DFT results

AgAuIn2Mg2Te6 in No. 1 | r2SCAN | mixing energy relative to MgAgInTe3 and MgAuInTe3 in the Cm structure: 0.873 meV per atom